DFT results

| crystal | symmetry | system | method | remark | result |
|---|---|---|---|---|---|
| lutetium scandium aluminum oxide LuScAl2O6 | I-42m, No. 121 | - | DFT-PBE | - | orientationally averaged effective hole mass (harmonic average) 1.128 m₀ |
| Si2GeO6 | C222, No. 21 | -2% uniaxial deformation along [100] | DFT-PBEsol | doubtful | orientationally averaged effective hole mass (harmonic average) 2.634 m₀ |
| barium scandium tantalum oxide Ba2ScTaO6 | Pmm2, No. 25 | -3% uniaxial deformation along [100] | DFT-PBEsol | doubtful | orientationally averaged effective hole mass (harmonic average) 1.635 m₀ |
| MoTe4Br | P-1, No. 2 | P = 1 GPa | DFT (LDA) | doubtful | orientationally averaged effective hole mass (harmonic average) 0.750 m₀ |
| NaLiNb2O6 | R3 | +0.5% biaxial strain in the (0001) plane | DFT-PBE | doubtful | orientationally averaged effective hole mass (harmonic average) 2.931 m₀ |
| Al8As7Sb | Pm | - | DFT (LDA) | - | orientationally averaged effective hole mass (harmonic average) 0.281 m₀ |
| GeSn2N4 | Pm, No. 6 | - | LAK | doubtful | orientationally averaged effective hole mass (harmonic average) 1.884 m₀ |
| ordered KCl0.75Br0.25 | Pmmm, No. 47 | ε_biax = +1.2% in the (010) plane | LAK | - | orientationally averaged effective hole mass (harmonic average) 1.039 m₀ |
| ordered Ga1.5Al0.5O3 | Cm, No. 8 | -1.2% uniaxial deformation along [010] | DFT-PBE | doubtful | orientationally averaged effective hole mass (harmonic average) 3.986 m₀ |
| ordered In0.75Ga0.25Te0.5S0.5 | P3m1, No. 156 | ε_biax = +0.75% in the (0001) plane | r2SCAN+D3(BJ) | - | orientationally averaged effective hole mass (harmonic average) 0.307 m₀; strain energy Es 0.847 meV/atom; average in-plane stress (σxx + σyy)/2 (tensile > 0) 0.638 GPa |
| beta-dimagnesium silicate | - | ε = +1% along [001], all other strain components zero | DFT-PBEsol | doubtful | orientationally averaged effective hole mass (harmonic average) 2.268 m₀ |
| rubidium lanthanum gold oxide RbLaAu4O8 | I-4, No. 82 | -3.6% biaxial (001) strain at constant perpendicular cell length | DFT-PBEsol | doubtful | orientationally averaged effective hole mass (harmonic average) 3.067 m₀ |